formula; case; theory; remark; Fermi level above the amorphous InGaZn4O7 VBM at which charge states +2 and +1 have equal formation energy [eV]
O_i point defect near the interface of a-Al2O3 on a-InGaZn4O7; 5.4 Å into the amorphous Al2O3 from interface 2, bonded to 1 O at charge +2, bonded to 4 Al at charge -2; TASK; "one site in one model; a metastable level in HSE06; the glass itself may hold the carrier; the same calculation in HSE06 missed its lab check"; 0.08